Formula & Symmetry & System & Method & Curie temperature T$_{C}$ in the mean-field approximation (energy-mapping method) [K] & Curie-Weiss temperature from energy mapping [K] & Magnon bandwidth from energy mapping [meV] & D$_{sw}$ (energy-mapping method) [meV Å²] \\
\hline
calcite-type VBO3 & R-3c & transition: Curie & r2SCAN+U fit to orders & 79 & 79 & 43 & 43 \\